RhSb2 (Pnnm) by r2SCAN → bulk modulus 113 GPa
GaMg₂Ba (Cmcm) by r2SCAN → bulk modulus 29 GPa
Co₉GdSi₂ (I4₁/amd) by r2SCAN → bulk modulus 159 GPa
Sc₃AsSe (P2₁/m) by r2SCAN → bulk modulus 78 GPa
Pd₆FeTi (P4/mmm) by r2SCAN → bulk modulus 191 GPa
Rh₂HfCa (P4/mmm) by r2SCAN → bulk modulus 113 GPa
TiCr₂S₄ (Cm) by r2SCAN → bulk modulus 72 GPa
Fe₂Mg (P6₃/mmc) by r2SCAN → bulk modulus 96 GPa
RuV₇ (Im3̄m) by r2SCAN → bulk modulus 214 GPa
Zr₆O₂N (Pnnm) by r2SCAN → bulk modulus 168 GPa
InLaSr₂Te₄ (P2/m) by r²SCAN+rVV10 → bulk modulus 36 GPa
GaAu₅Cu₂ (I4/mmm) by r2SCAN → bulk modulus 148 GPa